Relaxed structures from a DFT study of Cr on W's site in free-standing monolayer WSSe (Janus 2H)

They can include metastable forms and reference structures, such as a clean host or a free molecule. Learned potentials proposed many of the starting structures, and made any amorphous part.

A slab (CrS36Se36W35, charge -1, net moment 1 μB), relaxed in HSE06:
108
Lattice="19.3317 0 0 -9.6658 16.7417 0 0 0 19" pbc="T T F"
Se 3.202 1.85 7.901
Se 16.13 1.849 7.901
Se 0 1.894 7.907
Se 6.433 1.855 7.891
Se 9.666 1.855 7.888
Se 12.899 1.855 7.892
Se 4.827 4.645 7.887
Se 8.052 4.641 7.888
Se 11.28 4.641 7.888
Se 14.505 4.644 7.887
Se -1.611 4.675 7.881
Se 1.611 4.676 7.881
Se -3.223 7.449 7.882
Se 3.223 7.45 7.882
Se 6.441 7.432 7.885
Se 9.666 7.428 7.885
Se 12.891 7.431 7.885
Se 0 7.458 7.881
Se -4.835 10.233 7.882
Se -1.612 10.24 7.882
Se 1.612 10.24 7.882
Se 4.835 10.233 7.882
Se 8.051 10.213 7.885
Se 11.281 10.213 7.885
Se -6.454 13.022 7.878
Se -3.229 13.025 7.888
Se 0 13.027 7.884
Se 3.229 13.025 7.888
Se 6.453 13.022 7.878
Se 9.666 12.977 7.88
Se -8.132 15.825 7.949
Se -4.854 15.807 7.886
Se -1.617 15.812 7.888
Se 1.618 15.812 7.888
Se 4.854 15.807 7.887
Se 8.133 15.825 7.95
Cr 0 0.134 9.593
W -1.605 2.835 9.586
W 1.605 2.835 9.586
W 4.822 2.788 9.583
W 8.052 2.782 9.58
W 11.28 2.782 9.581
W 14.51 2.788 9.584
W -3.222 5.594 9.578
W 0 5.606 9.577
W 3.223 5.594 9.578
W 6.439 5.573 9.579
W 9.666 5.57 9.579
W 12.893 5.573 9.579
W -4.832 8.373 9.576
W -1.611 8.382 9.575
W 1.611 8.382 9.575
W 4.833 8.373 9.576
W 8.052 8.355 9.577
W 11.28 8.355 9.577
W 9.666 11.132 9.58
W -6.439 11.16 9.576
W -3.224 11.162 9.576
W 0 11.168 9.576
W 3.224 11.162 9.576
W 6.439 11.16 9.577
W -4.844 13.949 9.581
W 4.844 13.949 9.581
W 8.078 13.878 9.586
W 11.253 13.878 9.586
W -1.612 13.951 9.578
W 1.612 13.951 9.579
W -6.449 16.726 9.59
W -3.233 16.735 9.581
W 0 16.738 9.58
W 3.234 16.735 9.581
W 6.449 16.726 9.591
S -8.132 15.825 11.045
S 8.132 15.824 11.045
S 0 1.904 11.096
S 3.204 1.856 11.105
S 6.436 1.855 11.105
S 9.666 1.854 11.106
S 12.896 1.855 11.106
S 16.128 1.856 11.105
S 8.052 4.643 11.104
S 11.28 4.643 11.104
S -1.61 4.686 11.112
S 1.611 4.686 11.112
S 4.827 4.65 11.106
S 14.505 4.65 11.107
S 6.439 7.433 11.103
S 9.666 7.429 11.104
S 12.893 7.433 11.103
S -3.221 7.453 11.104
S 0 7.461 11.104
S 3.221 7.453 11.104
S -4.832 10.231 11.104
S -1.611 10.239 11.103
S 1.611 10.239 11.103
S 4.832 10.231 11.104
S 8.046 10.212 11.102
S 11.286 10.212 11.102
S -6.445 13.011 11.117
S -3.226 13.021 11.102
S 0 13.024 11.104
S 3.226 13.021 11.102
S 6.445 13.01 11.118
S 9.666 12.967 11.122
S -4.844 15.802 11.113
S -1.615 15.809 11.104
S 1.615 15.809 11.105
S 4.844 15.802 11.113

A slab (CrS36Se36W35, charge -2, net moment 2 μB), relaxed in HSE06:
108
Lattice="19.3317 0 0 -9.6658 16.7417 0 0 0 19" pbc="T T F"
Se 3.196 1.847 7.903
Se -0.017 1.862 7.92
Se 6.431 1.855 7.891
Se 9.659 1.858 7.888
Se 12.882 1.86 7.89
Se 16.094 1.871 7.892
Se 4.821 4.644 7.891
Se 8.046 4.647 7.89
Se 11.271 4.649 7.888
Se -1.614 4.662 7.877
Se 1.602 4.66 7.883
Se 14.493 4.656 7.888
Se -3.223 7.446 7.883
Se -0.001 7.449 7.885
Se 3.219 7.446 7.886
Se 6.437 7.438 7.888
Se 9.661 7.439 7.889
Se 12.886 7.441 7.886
Se -4.83 10.23 7.883
Se -1.608 10.235 7.882
Se 1.614 10.237 7.883
Se 4.835 10.238 7.887
Se 8.051 10.228 7.891
Se 11.277 10.226 7.888
Se -6.436 13.015 7.878
Se -3.217 13.019 7.886
Se 0.005 13.023 7.883
Se 3.231 13.028 7.891
Se 6.454 13.037 7.881
Se 9.666 13.005 7.892
Se -8.063 15.797 7.92
Se -4.831 15.801 7.884
Se -1.609 15.809 7.886
Se 1.617 15.812 7.886
Se 4.851 15.815 7.881
Se 8.144 15.865 7.974
W 16.069 0.034 9.591
Cr 0.116 0.067 9.608
W 1.599 2.827 9.587
W 4.819 2.784 9.583
W 8.047 2.785 9.58
W 11.267 2.789 9.58
W 14.487 2.799 9.583
W 17.661 2.837 9.587
W -3.219 5.595 9.578
W -0.005 5.594 9.579
W 3.212 5.59 9.58
W 6.434 5.578 9.58
W 9.659 5.578 9.58
W 12.882 5.585 9.579
W -4.831 8.373 9.577
W -1.612 8.379 9.576
W 1.61 8.38 9.577
W 4.829 8.375 9.579
W 8.047 8.366 9.58
W 11.276 8.366 9.579
W 9.666 11.149 9.584
W -6.431 11.159 9.578
W -3.217 11.158 9.576
W 0.003 11.164 9.576
W 3.222 11.163 9.578
W 6.436 11.173 9.58
W -4.825 13.942 9.58
W -1.605 13.948 9.577
W 8.063 13.902 9.592
W 11.286 13.879 9.588
W 1.611 13.952 9.578
W 4.842 13.958 9.583
W -6.419 16.716 9.587
W -3.22 16.731 9.581
W 0.001 16.738 9.579
W 3.227 16.732 9.58
S 8.139 15.862 11.028
S -0.019 1.872 11.08
S 3.202 1.85 11.1
S 6.435 1.853 11.104
S 9.659 1.856 11.105
S 12.877 1.856 11.103
S 16.086 1.88 11.116
S 4.821 4.648 11.104
S 8.047 4.647 11.104
S 11.272 4.65 11.104
S -1.618 4.679 11.119
S 1.602 4.673 11.115
S 14.495 4.663 11.103
S 3.217 7.45 11.105
S 6.436 7.439 11.105
S 9.662 7.439 11.104
S 12.889 7.442 11.104
S -3.221 7.45 11.104
S -0.002 7.454 11.104
S -4.825 10.229 11.105
S -1.607 10.235 11.104
S 1.611 10.237 11.105
S 4.831 10.236 11.105
S 8.045 10.226 11.103
S 11.285 10.224 11.104
S -6.424 13.003 11.119
S -3.212 13.015 11.104
S 0.004 13.021 11.105
S 3.224 13.024 11.102
S 6.442 13.024 11.123
S 9.67 12.993 11.117
S -8.055 15.792 11.081
S -4.819 15.795 11.115
S -1.607 15.806 11.105
S 1.613 15.81 11.105
S 4.833 15.811 11.123

A slab (CrS36Se36W35, charge +1, net moment 1 μB), relaxed in rev-vdW-DF2:
108
Lattice="19.4273 0 0 -9.7137 16.8245 0 0 0 19" pbc="T T F"
Se 0 1.806 7.916
Se 3.233 1.868 7.871
Se 6.474 1.868 7.869
Se 9.713 1.868 7.868
Se 12.955 1.87 7.869
Se 16.197 1.865 7.872
Se -1.613 4.665 7.867
Se 1.615 4.662 7.867
Se 4.854 4.67 7.869
Se 8.095 4.674 7.869
Se 11.335 4.672 7.869
Se 14.572 4.67 7.869
Se -3.235 7.473 7.869
Se -0.001 7.474 7.868
Se 3.238 7.475 7.868
Se 6.478 7.477 7.868
Se 9.713 7.477 7.868
Se 12.952 7.479 7.868
Se -4.86 10.283 7.868
Se -1.619 10.282 7.867
Se 1.622 10.28 7.867
Se 4.859 10.283 7.868
Se 8.096 10.286 7.869
Se 11.334 10.283 7.869
Se -6.481 13.097 7.867
Se -3.239 13.086 7.868
Se -0.001 13.086 7.867
Se 3.241 13.088 7.868
Se 6.483 13.095 7.867
Se 9.713 13.091 7.871
Se -8.146 15.92 7.914
Se -4.869 15.889 7.867
Se -1.622 15.892 7.868
Se 1.624 15.89 7.869
Se 4.867 15.889 7.867
Se 8.15 15.922 7.915
W 3.23 0.004 9.589
W 12.959 0.003 9.584
W -1.615 2.801 9.589
W 1.614 2.796 9.589
W 4.857 2.8 9.586
W 8.094 2.806 9.584
W 11.332 2.801 9.584
W 14.577 2.8 9.586
W 0.003 5.602 9.584
W 3.235 5.606 9.584
W 6.473 5.606 9.584
W 9.717 5.606 9.584
W 12.953 5.61 9.584
W 16.191 5.601 9.584
W -4.854 8.41 9.584
W -1.618 8.414 9.583
W 1.617 8.409 9.583
W 4.86 8.411 9.583
W 8.095 8.416 9.584
W 11.331 8.412 9.584
W -6.478 11.225 9.584
W -3.241 11.215 9.583
W 0.003 11.215 9.582
W 3.24 11.22 9.583
W 6.476 11.22 9.583
W 9.717 11.218 9.585
W -4.858 14.021 9.584
W -1.62 14.024 9.583
W 1.618 14.019 9.583
W 4.864 14.021 9.584
W 8.099 14.029 9.589
W 11.326 14.025 9.589
Cr -9.708 16.822 9.57
W -3.246 16.823 9.584
W 0.003 16.823 9.583
W 6.48 16.822 9.589
S -0.001 1.796 11.075
S 3.234 1.869 11.133
S 6.477 1.867 11.128
S 9.712 1.867 11.127
S 12.954 1.87 11.128
S 16.197 1.865 11.133
S -1.613 4.67 11.13
S 1.617 4.665 11.13
S 4.853 4.671 11.127
S 8.095 4.676 11.127
S 11.336 4.671 11.127
S 14.57 4.671 11.128
S -3.234 7.473 11.126
S -0.002 7.474 11.125
S 3.238 7.477 11.125
S 6.478 7.476 11.127
S 9.712 7.477 11.127
S 12.953 7.48 11.127
S -4.861 10.282 11.126
S -1.619 10.284 11.125
S 1.622 10.28 11.125
S 4.857 10.282 11.125
S 8.095 10.286 11.127
S 11.335 10.282 11.127
S -6.479 13.096 11.129
S -3.237 13.085 11.125
S -0.002 13.085 11.125
S 3.24 13.089 11.125
S 6.482 13.091 11.129
S 9.712 13.089 11.133
S -8.153 15.923 11.076
S -4.867 15.887 11.129
S -1.621 15.893 11.126
S 1.624 15.889 11.125
S 4.863 15.887 11.13
S 8.158 15.928 11.074

A slab (CrS36Se36W35), relaxed in rev-vdW-DF2:
108
Lattice="19.4273 0 0 -9.7137 16.8245 0 0 0 19" pbc="T T F"
Se 0 1.807 7.917
Se 3.233 1.866 7.872
Se 6.473 1.869 7.87
Se 9.714 1.869 7.869
Se 12.955 1.869 7.87
Se 16.195 1.866 7.872
Se -1.613 4.663 7.868
Se 1.613 4.663 7.869
Se 4.855 4.671 7.87
Se 8.094 4.673 7.87
Se 11.333 4.673 7.87
Se 14.573 4.671 7.87
Se -3.237 7.474 7.869
Se 0 7.474 7.869
Se 3.237 7.474 7.869
Se 6.476 7.478 7.869
Se 9.714 7.478 7.87
Se 12.952 7.478 7.869
Se -4.859 10.284 7.869
Se -1.62 10.281 7.868
Se 1.62 10.281 7.868
Se 4.86 10.284 7.869
Se 8.096 10.285 7.87
Se 11.332 10.285 7.87
Se -6.482 13.096 7.869
Se -3.241 13.087 7.869
Se 0 13.087 7.868
Se 3.241 13.087 7.869
Se 6.482 13.096 7.868
Se 9.714 13.092 7.872
Se -8.149 15.921 7.917
Se -4.869 15.89 7.869
Se -1.623 15.891 7.869
Se 1.622 15.891 7.869
Se 4.869 15.89 7.868
Se 8.149 15.921 7.917
Cr 0 0 9.571
W 3.23 0.001 9.589
W 6.469 -0.001 9.584
W 9.714 0 9.583
W 12.958 -0.001 9.583
W 16.197 0.001 9.589
W -1.616 2.797 9.589
W 1.616 2.797 9.589
W 4.854 2.802 9.586
W 8.094 2.803 9.584
W 11.334 2.803 9.584
W 14.574 2.802 9.586
W -3.234 5.603 9.584
W 0 5.604 9.584
W 3.234 5.603 9.584
W 6.474 5.608 9.584
W 9.714 5.608 9.584
W 12.953 5.608 9.584
W -4.857 8.412 9.583
W -1.619 8.411 9.583
W 1.619 8.411 9.583
W 4.857 8.412 9.583
W 8.094 8.414 9.584
W 11.333 8.414 9.584
W -6.478 11.222 9.584
W -3.239 11.217 9.583
W 0 11.216 9.582
W 3.239 11.217 9.583
W 6.478 11.222 9.584
W 9.714 11.22 9.586
W -8.099 14.027 9.589
W -4.861 14.023 9.584
W -1.62 14.021 9.583
W 1.62 14.021 9.583
W 4.861 14.023 9.584
W 8.099 14.027 9.589
S 0 1.798 11.074
S 3.234 1.867 11.132
S 6.474 1.868 11.126
S 9.714 1.869 11.125
S 12.953 1.868 11.126
S 16.193 1.867 11.132
S -1.614 4.667 11.128
S 1.614 4.668 11.128
S 4.855 4.673 11.126
S 8.094 4.673 11.125
S 11.333 4.673 11.125
S 14.572 4.673 11.126
S -3.237 7.475 11.124
S 0 7.476 11.124
S 3.237 7.475 11.124
S 6.475 7.478 11.125
S 9.714 7.478 11.125
S 12.952 7.478 11.125
S -4.858 10.284 11.124
S -1.619 10.281 11.123
S 1.619 10.281 11.123
S 4.858 10.284 11.124
S 8.094 10.284 11.126
S 11.333 10.284 11.126
S -6.478 13.093 11.128
S -3.239 13.087 11.124
S 0 13.086 11.123
S 3.239 13.087 11.124
S 6.479 13.093 11.128
S 9.714 13.09 11.132
S -8.156 15.925 11.074
S -4.864 15.889 11.128
S -1.621 15.89 11.124
S 1.621 15.89 11.124
S 4.864 15.889 11.128
S 8.157 15.926 11.073

A slab (CrS36Se36W35, charge -1, net moment 1 μB), relaxed in rev-vdW-DF2:
108
Lattice="19.4273 0 0 -9.7137 16.8245 0 0 0 19" pbc="T T F"
Se 0 1.845 7.902
Se 3.224 1.863 7.874
Se 6.467 1.865 7.873
Se 9.714 1.866 7.87
Se 12.96 1.866 7.873
Se 16.203 1.864 7.873
Se -1.615 4.679 7.863
Se 1.615 4.679 7.863
Se 4.851 4.67 7.87
Se 8.092 4.668 7.87
Se 11.335 4.668 7.87
Se 14.576 4.67 7.87
Se -3.237 7.482 7.865
Se 0 7.485 7.864
Se 3.237 7.482 7.865
Se 6.473 7.474 7.868
Se 9.714 7.473 7.869
Se 12.954 7.474 7.868
Se -4.86 10.286 7.868
Se -1.62 10.288 7.865
Se 1.62 10.288 7.865
Se 4.86 10.286 7.868
Se 8.093 10.275 7.87
Se 11.334 10.275 7.87
Se -6.482 13.094 7.861
Se -3.244 13.091 7.871
Se 0 13.091 7.867
Se 3.244 13.091 7.871
Se 6.482 13.094 7.861
Se 9.714 13.064 7.868
Se -8.175 15.913 7.932
Se -4.884 15.89 7.873
Se -1.627 15.891 7.872
Se 1.626 15.891 7.872
Se 4.883 15.89 7.872
Se 8.174 15.913 7.932
W 3.223 0.002 9.592
W 9.714 -0.001 9.584
W 16.204 0.003 9.592
Cr -0.001 0.101 9.587
W -1.616 2.822 9.586
W 1.616 2.822 9.586
W 4.846 2.802 9.585
W 8.093 2.799 9.584
W 11.334 2.799 9.584
W 14.581 2.802 9.585
W -3.233 5.615 9.58
W 0 5.618 9.58
W 3.233 5.615 9.581
W 6.472 5.605 9.582
W 9.714 5.604 9.583
W 12.955 5.605 9.582
W -4.855 8.413 9.581
W -1.618 8.418 9.579
W 1.618 8.418 9.579
W 4.855 8.414 9.581
W 8.092 8.405 9.582
W 11.336 8.405 9.582
W -6.473 11.224 9.582
W -3.239 11.218 9.581
W 0 11.222 9.58
W 3.239 11.218 9.581
W 6.473 11.225 9.582
W 9.714 11.203 9.586
W -4.867 14.02 9.586
W -1.62 14.021 9.583
W 1.62 14.021 9.583
W 4.867 14.02 9.586
W 8.107 13.97 9.591
W 11.321 13.97 9.592
W -3.251 16.82 9.585
W 3.251 16.82 9.585
S 0 1.855 11.092
S 3.225 1.87 11.129
S 6.468 1.867 11.124
S 9.714 1.866 11.125
S 12.959 1.867 11.123
S 16.202 1.87 11.129
S -1.615 4.688 11.127
S 1.615 4.688 11.127
S 4.85 4.674 11.123
S 8.092 4.67 11.122
S 11.335 4.67 11.122
S 14.577 4.674 11.122
S -3.235 7.483 11.121
S 0 7.487 11.121
S 3.235 7.483 11.121
S 6.471 7.474 11.122
S 9.714 7.473 11.122
S 12.956 7.474 11.122
S -4.856 10.283 11.122
S -1.618 10.286 11.121
S 1.618 10.286 11.121
S 4.857 10.283 11.122
S 8.088 10.273 11.122
S 11.339 10.273 11.122
S -6.474 13.084 11.139
S -3.24 13.086 11.122
S 0 13.088 11.124
S 3.241 13.086 11.122
S 6.475 13.084 11.139
S 9.713 13.056 11.139
S -8.18 15.915 11.059
S -4.876 15.887 11.129
S -1.625 15.89 11.123
S 1.624 15.889 11.123
S 4.875 15.887 11.129
S 8.179 15.915 11.059

A slab (CrS36Se36W35, charge -2, net moment 2 μB), relaxed in rev-vdW-DF2:
108
Lattice="19.4273 0 0 -9.7137 16.8245 0 0 0 19" pbc="T T F"
Se -0.008 1.852 7.896
Se 3.222 1.86 7.875
Se 6.467 1.864 7.873
Se 9.711 1.866 7.87
Se 12.953 1.87 7.87
Se 16.186 1.87 7.874
Se -1.613 4.673 7.858
Se 1.609 4.671 7.864
Se 4.848 4.669 7.873
Se 8.091 4.671 7.873
Se 11.333 4.67 7.87
Se 14.568 4.672 7.867
Se -3.237 7.476 7.868
Se 0 7.481 7.866
Se 3.236 7.479 7.868
Se 6.472 7.477 7.87
Se 9.711 7.479 7.87
Se 12.952 7.478 7.868
Se -4.858 10.284 7.868
Se -1.616 10.283 7.866
Se 1.622 10.283 7.864
Se 4.86 10.288 7.87
Se 8.096 10.282 7.87
Se 11.33 10.28 7.868
Se -6.474 13.091 7.858
Se -3.235 13.084 7.866
Se 0.003 13.088 7.863
Se 3.245 13.09 7.871
Se 6.482 13.101 7.861
Se 9.713 13.082 7.874
Se -8.116 15.892 7.898
Se -4.864 15.883 7.864
Se -1.619 15.887 7.868
Se 1.626 15.889 7.869
Se 4.873 15.887 7.86
Se 8.182 15.941 7.956
W 16.154 0.019 9.594
Cr 0.097 0.059 9.596
W 1.615 2.819 9.586
W 4.846 2.798 9.585
W 8.091 2.799 9.584
W 11.329 2.8 9.583
W 14.569 2.807 9.587
W 17.774 2.832 9.588
W -3.229 5.609 9.581
W -0.003 5.615 9.581
W 3.228 5.613 9.583
W 6.469 5.608 9.584
W 9.713 5.608 9.584
W 12.95 5.61 9.582
W -4.855 8.413 9.581
W -1.618 8.416 9.58
W 1.618 8.417 9.58
W 4.854 8.416 9.582
W 8.09 8.411 9.583
W 11.334 8.409 9.582
W -6.47 11.224 9.582
W -3.234 11.216 9.58
W 0.005 11.219 9.579
W 3.236 11.217 9.581
W 6.473 11.231 9.583
W 9.716 11.212 9.587
W -4.853 14.015 9.581
W -1.616 14.017 9.58
W 1.618 14.018 9.581
W 4.864 14.024 9.586
W 8.095 13.98 9.595
W 11.339 13.975 9.588
W -6.465 16.813 9.586
W -3.24 16.813 9.583
W 0.001 16.821 9.582
W 3.249 16.814 9.583
S 8.182 15.94 11.04
S -0.009 1.85 11.086
S 3.224 1.862 11.122
S 6.469 1.862 11.121
S 9.711 1.864 11.123
S 12.949 1.865 11.122
S 16.18 1.879 11.132
S -1.616 4.687 11.135
S 1.61 4.681 11.129
S 4.847 4.672 11.121
S 8.091 4.671 11.122
S 11.333 4.671 11.122
S 14.571 4.68 11.122
S -3.235 7.48 11.121
S -0.001 7.485 11.121
S 3.234 7.482 11.122
S 6.47 7.478 11.123
S 9.712 7.478 11.122
S 12.954 7.479 11.121
S -4.853 10.283 11.121
S -1.615 10.284 11.12
S 1.618 10.284 11.123
S 4.856 10.287 11.122
S 8.089 10.281 11.122
S 11.339 10.278 11.122
S -6.463 13.081 11.135
S -3.232 13.082 11.121
S 0.001 13.084 11.123
S 3.238 13.086 11.121
S 6.471 13.09 11.142
S 9.718 13.072 11.133
S -8.118 15.892 11.085
S -4.855 15.879 11.129
S -1.617 15.885 11.122
S 1.623 15.886 11.122
S 4.858 15.883 11.142
